Simulation summary

24R-SiC (R3m), -1.5% biaxial strain in the (0001) plane by Tersoff (force field) → energy relative to the unstrained cell 8.893 meV/atom, mean in-plane stress, positive in tension -9.417 GPa
wurtzite aluminum nitride (No. 186), at 12 GPa by DFT (PBEsol) → calculated smallest direct gap 4.412 eV; vs experimental value: AlN (adamantine, P63mc) at ambient pressure: band gap = 6.2 eV (300 K)
SrEuTi$_2$O$_6$ (No. 121) by DFT-LDA → calculated band gap 0.0 eV
NbW$_3$Se$_8$ (No. 25) by GFN1-xTB (tight binding) → density of states within about 0.4 eV of the Fermi level 0.304 states/eV per atom, shear modulus (Hill average) 32.58 GPa, Young's modulus (Hill average) 81.23 GPa
BaSe (Fm-3m), on the lattice of BaS by DFT (r2SCAN) → Poisson's ratio (Hill average) 0.302, longitudinal speed of sound in a polycrystal 4.213 km/s, transverse speed of sound in a polycrystal 2.245 km/s, elastic Debye temperature 231.5 K
SiGe (Pmma), -1% biaxial strain in the (010) plane by AM05 → lowest optical phonon at the zone centre (negative if imaginary) 92.85 cm⁻¹
Pd$_2$Si (palladium silicide) (No. 225) by LAK → bulk modulus 145 GPa
titanium dioxide(B), under biaxial strain of +2.4% in the (001) plane, other dimensions fixed by DFT-LDA → energy relative to the unstrained cell 19.51 meV/atom, mean in-plane stress, positive in tension 10.60 GPa
3R-calcium disilicide (No. 166), relaxed from R$\bar{3}$m polymorph 1 by PET-MAD-S 1.6 (machine-learned potential) → energy of formation -0.4 eV/atom; vs experimental value: CaSi2 (C12, R-3m): formation enthalpy = -151 kJ/mol (298 K)
β-tin silicon (No. 141) by RPBE → density of states within about 0.2 eV of the Fermi level 0.357 states/eV per atom, mean Fermi velocity 12.73 10⁵ m/s
Hf4Ni3As6P2 (P-4m2) by DFT (PBE) → energy of formation -0.7 eV/atom
ordered Sn$_{0.2}$Si$_{0.8}$C (No. 160), under uniaxial strain of +1.6% in the [0001] direction, other dimensions fixed by GFN1-xTB (tight binding) → hole mass (harmonic mean over directions) 1.132 m_e, energy relative to the unstrained cell 3.835 meV/atom, uniaxial stress, positive in tension 6.516 GPa